r²SCAN predicts that Ti substituting for Nb (site 1 of 4) in Nb2AsP (P1) (1 in 12) has a unit-cell edge length a of 3.389 Å, a b-axis length of 6.287 Å, a c lattice constant of 6.789 Å, a mean distance between the dopant and its 6 nearest neighbours of 2.567 Å and a relative change in volume per atom of -0.159 %.
r²SCAN predicts that a Cr-on-Zr substitution (CrZr) in zirconium oxide (Zr3O) (P6322) (1 out of 18) has a unit-cell edge length a of 5.641 Å, a c lattice constant of 5.182 Å, a mean distance between the dopant and its 2 nearest neighbours of 2.400 Å and a relative change in volume per atom of -0.984 %.
r²SCAN gives a P-on-Bi substitution (PBi) in intermetallic FrRb2Au3Bi2 (R-3m) (1 out of 8) a unit-cell edge length a of 6.653 Å, a c lattice constant of 22.23 Å, a mean distance between the dopant and its 3 nearest neighbours of 2.389 Å and a relative change in volume per atom of -1.716 %.
r²SCAN gives a Hg-on-Zn substitution (HgZn) (next to 8 Pt and 4 Zn) in intermetallic Pt5Zn3 (Cmmm) (doped with 8.33% mercury) a unit-cell edge length a of 7.450 Å, a b-axis length of 7.951 Å, a c lattice constant of 3.983 Å, a mean distance between the dopant and its 12 nearest neighbours of 2.821 Å and a relative change in volume per atom of 1.606 %.